Simulation summary

* Fe₃Ir₁₃ (No. 38): DFT (r2SCAN) mean energy of a set of vacancies 1.58 eV
* titanium silicon carbide MAX phase: DFT (r2SCAN) mean energy of a set of vacancies 2.91 eV
* orthorhombic NiGe (Pnma): DFT (r2SCAN) mean energy of a set of vacancies 1.26 eV
* MgNiSb₂ (No. 164): DFT (r2SCAN) mean energy of a set of vacancies 0.42 eV
* SrLa2Fe6Si6 (I4/mmm): DFT (r2SCAN) mean energy of a set of vacancies 2.01 eV
* Ca₂ZnGe (No. 11): DFT (r2SCAN) mean energy of a set of vacancies 1.52 eV
* Co₃Ga₂ (No. 123): DFT (r2SCAN) mean energy of a set of vacancies 0.21 eV
* Fe₃Co₃Si₂ (No. 47): DFT (r2SCAN) mean energy of a set of vacancies 1.11 eV
* ScNb₂Si₂ (No. 127): DFT (r2SCAN) mean energy of a set of vacancies 2.98 eV
* MgPt₂Si (No. 63): DFT (r2SCAN) mean energy of a set of vacancies 1.20 eV
* FeCu3Al4 (P4/mmm): DFT (r2SCAN) mean energy of a set of vacancies 0.06 eV
* LaCu₅Ga₇ (No. 44): DFT (r2SCAN) mean energy of a set of vacancies 0.44 eV
* MnFe₂Ge₃ (No. 65): DFT (r2SCAN) mean energy of a set of vacancies 1.46 eV
* Fe₄Rh₃ (No. 12): DFT (r2SCAN) mean energy of a set of vacancies 1.66 eV
* CaRh₂Si (No. 62): DFT (r2SCAN) mean energy of a set of vacancies 1.23 eV
* Co2Ni3 (I4/mmm): DFT (r2SCAN) mean energy of a set of vacancies 1.73 eV
* PdAl₂ (No. 225): DFT (r2SCAN) mean energy of a set of vacancies 1.71 eV
* BaNi₂Al₉ (No. 191): DFT (r2SCAN) mean energy of a set of vacancies 0.66 eV
* FeCo₃Al₂ (No. 123): DFT (r2SCAN) mean energy of a set of vacancies 1.51 eV
* SrCu₉Ge₄ (No. 140): DFT (r2SCAN) mean energy of a set of vacancies 0.41 eV
* FeNi₄ (No. 65): DFT (r2SCAN) mean energy of a set of vacancies 1.61 eV
* Zr₂Ru₃Si₄ (No. 15): DFT (r2SCAN) mean energy of a set of vacancies 1.25 eV
* CuBi (No. 51): r²SCAN+rVV10 mean energy of a set of vacancies 0.67 eV
* LaNi2Si2 (I4/mmm): DFT-PBEsol mean energy of a set of vacancies 1.89 eV
* Ni₂Si₃ (No. 62): DFT (r2SCAN) mean energy of a set of vacancies 1.37 eV
* Mn5Ir (Cmmm): DFT (r2SCAN) mean energy of a set of vacancies 1.71 eV
* L11 NiCu (No. 166): DFT (r2SCAN) mean energy of a set of vacancies 1.48 eV
* L12 ScGa₃ (No. 221): DFT (r2SCAN) mean energy of a set of vacancies 0.40 eV
* HoCoGe (No. 62): DFT (r2SCAN) mean energy of a set of vacancies 1.81 eV